Computed values

an extra Si atom in amorphous Ni60Nb40, relaxed from the largest voids, mean over sites by r2SCAN (remark: a learned potential made the glass) → Bader charge of Si (at the easiest hop's saddle) 0.01 e, Bader volume of Si (at the easiest hop's saddle) 13.0 Å³, magnetic moment of Si (at the easiest hop's saddle) 0 μB, distance from Si to its nearest atom (at the easiest hop's saddle) 2.19 Å
clean (110) surface of GaAs, Si atom (in H2ISi; bonded to 2 H and I, and to As of the surface) of reacted SiH2I2 (split into H2ISi (on As) and I (on Ga)), 0.74 nm⁻² coverage by r2SCAN on r2SCAN+rVV10 geometries (remark: other products may be lower) → Bader charge of Si (ground state) 2.10 e, Bader charge of Si (with the core hole, counting its charge) 0.85 e, adsorbate's gain of Bader electrons with the core hole (which overstates the charge transfer) 0.87
bare (0001) face of beta-Si3N4, surface Si atom (bonded to 3 N, and to C of the adsorbate; 0.2 Å below the adsorbate-free surface's top heavy atom) beside intact adsorbed C2H4, 0.67 nm⁻² coverage by r2SCAN on r2SCAN+rVV10 geometries (remark: the surface is metastable, as it has a lower form) → Bader charge of Si (ground state) 2.98 e, Bader charge of Si (with the core hole, counting its charge) 2.62 e
bare C54-TiSi2(001), surface Si atom (bonded to Si and 4 Ti, and to Ti of the adsorbate; level with the adsorbate-free surface's top heavy atom; one of 2 alike) beside intact adsorbed Ti(NMe2)4, coverage 0.64 per nm² by r2SCAN on r2SCAN+rVV10 geometries (remark: the thin slab distorts; the surface is metastable, as it has a lower form; partly dissociated, with a bond stretched by over 18%) → Bader charge of Si (ground state) -0.71 e, Bader charge of Si (with the core hole, counting its charge) -1.15 e
Si0.5Ge0.5(100)-(2×1), with one H on each dimer atom, surface Si atom (bonded to 3 Ge, and to B of the adsorbate; level with the adsorbate-free surface's top heavy atom) beside the adsorbed product of the step Si-H* + BCl3 → Si-BCl2* + HCl, coverage 0.82 per nm² by r2SCAN on r2SCAN+rVV10 geometries (remark: one random arrangement of the alloy; the product may have lower forms) → Bader charge of Si (ground state) 0.82 e, Bader charge of Si (with the core hole, counting its charge) -0.50 e
clean monoclinic ZrO2(-111) surface, Si atom (bonded to 4 H, and to O of the surface) of intact adsorbed SiH4, 0.75 nm⁻² coverage by r2SCAN on r2SCAN+rVV10 geometries (remark: at best metastable, as a reacted form is lower) → Bader charge of Si (ground state) 2.78 e, Bader charge of Si (with the core hole, counting its charge) 2.06 e, adsorbate's gain of Bader electrons with the core hole (which overstates the charge transfer) 0.40
Si(100)-(2×1), with one OH and one H on each dimer, and every OH on the same side of the row, surface Si atom (bonded to 3 Si, and to Si of the adsorbate; 1.5 Å below the adsorbate-free surface's top heavy atom) beside reacted SiH2 (turned into H3OSi (with OH from the slab, on Si)), coverage 0.85 per nm² by r2SCAN on r2SCAN+rVV10 geometries (remark: the surface is metastable, as it has a lower form; other products may be lower) → Bader charge of Si (ground state) -0.21 e, Bader charge of Si (with the core hole, counting its charge) -1.52 e
RuTi (Pm-3m), Si migration by the vacancy mechanism, on Ru's site, paired with a vacancy of Ru by r2SCAN (remark: a structure wasn't relaxed in its final electronic state) → Bader charge of Si (in the lowest state) -1.33 e, magnetic moment of Si (in the lowest state) 0 μB, relaxation volume (in the lowest state) -3.4 Å³, shortest Si-Ti distance (in the lowest state) 2.67 Å, shortest Si-Ru distance (in the lowest state) 2.98 Å
amorphous SiO2 with 4.1 F per nm², surface Si atom (bonded to 4 O, and to N of the adsorbate; 1.4 Å below the adsorbate-free surface's top heavy atom) beside intact adsorbed HNMe2, coverage 0.69 per nm² by r2SCAN on r2SCAN+rVV10 geometries (remark: one small patch, and a learned potential made the glass; the surface is metastable, as it has a lower form) → Bader charge of Si (ground state) 3.22 e, Bader charge of Si (with the core hole, counting its charge) 3.34 e